formula	space group	system	functional	result
AuIn	P63/mmc	-	HSE06	density of states within about 0.2 eV of the Fermi energy 0.364 states/eV per atom; average band velocity magnitude at E_F 11.99 10⁵ m/s
AlZnZr2	-	film with its surfaces parallel to the (010) planes, thickness t ≈ 8 Å (ordered-cell indices), Ga substitution at the outermost Al sites	r²SCAN	density of states within about 0.2 eV of the Fermi energy 1.033 states/eV per atom
FePt4Zn	P4/mmm	(110) surface, 5.8 Å film	PBEsol	density of states within about 0.2 eV of the Fermi energy 0.952 states/eV per atom; degree of spin polarisation around E_F -13.77 %; highest spin magnetic moment among all atomic sites 3.245 Bohr magnetons
(101) AlPb2Ti5 surface	I4/mcm	6.9-Å-thick slab	r²SCAN+SOC	density of states within about 0.2 eV of the Fermi energy 1.117 states/eV per atom
VHfTaC3	I4mm	(100) surface, 9.4 Å film	HISS+SOC	density of states within about 0.2 eV of the Fermi energy 0.252 states/eV per atom
(11-20) 3R-CaGe2 surface	-	5.9-Å-thick slab	PBEsol	density of states within about 0.2 eV of the Fermi energy 0.818 states/eV per atom
MoSi6TaW	I4mm	-	PBEsol	density of states within about 0.2 eV of the Fermi energy 0.199 states/eV per atom; G_VRH 177.4 GPa; VRH Young's modulus 417.1 GPa; elastic stiffness coefficient c11 365.0 GPa; elastic stiffness coefficient c12 147.7 GPa; elastic stiffness coefficient c13 101.3 GPa
CuMoNi	P-6m2	-	HSE06	density of states within about 0.2 eV of the Fermi energy 0.282 states/eV per atom; average band velocity magnitude at E_F 5.981 10⁵ m/s